DFT results

Calculations on a (111)-oriented surface of cubic Pt2ZrSn (Fm-3m, #225) with DFT (r2SCAN) yield a surface energy σ of 1.0 J m-2.
Calculations on a (10-10)-oriented surface of sudburyite (palladium antimonide) with r2SCAN+rVV10 yield a surface energy σ of 1.0 J m-2.
With DFT (r2SCAN), we obtain for a (0001)-oriented surface of rhombohedral Sc2Hf9N12 (R-3m, #166) a surface energy σ of 0.2 J m-2.
Calculations on a (101)-oriented surface of tetragonal KNiSn3 (I4mm, #107) (ISPIN = 1) with r2SCAN+rVV10 yield a surface energy σ of 0.7 J m-2.
With DFT (r2SCAN), we obtain for a (111)-oriented surface of rock-salt nickel hydride (ISPIN = 1) a surface energy σ of 1.3 J m-2.
Calculations on a (01-15)-oriented surface of rhombohedral Hf4CP (R3m, #160) with DFT (r2SCAN) yield a surface energy σ of 1.9 J m-2.
Calculations on a (110)-oriented surface of cubic PaRu (Pm-3m, #221) with DFT (PBE) (remark: perhaps lowered by a distortion) yield a surface energy σ of 1.0 J m-2.
With optB86b-vdW, we obtain for a (001)-oriented surface of monoclinic TlPb2O2Cl3 (C2/m, #12) (terminated at a different atomic plane) (remark: may be polar) a surface energy σ of 0.5 J m-2.
Calculations on a (0001)-oriented surface of trigonal Li3LaBi2 (P-3m1, #164) (terminated at a different atomic plane) with r2SCAN+rVV10 (remark: may be polar) yield a surface energy σ of 0.7 J m-2.
With DFT (r2SCAN), we obtain for a (0001)-oriented surface of rhombohedral La2Ir3Pt (R-3m, #166) a surface energy σ of 1.6 J m-2.
With DFT (PBE), we obtain for a (100)-oriented surface of orthorhombic CaAu (Pnma, #62) a surface energy σ of 0.7 J m-2.
With DFT (PBE), we obtain for the (111) surface of LuPt (Cmcm) a surface energy σ of 1.1 J m-2.
With r2SCAN+rVV10, we obtain for a (331)-oriented surface of fluorite-type PtSn2 (Fm-3m, #225) a surface energy σ of 0.8 J m-2.
With DFT (r2SCAN), we obtain for a (11-21)-oriented surface of hexagonal Zr5Ir3Si (P6_3/mcm, #193) a surface energy σ of 1.6 J m-2.
With r2SCAN+rVV10, we obtain for a (331)-oriented surface of cubic Li2PtBi (F-43m, #216) a surface energy σ of 0.8 J m-2.
With DFT (PBE), we obtain for a (001)-oriented surface of tetragonal ZrHg (P4/mmm, #123) a surface energy σ of 1.5 J m-2.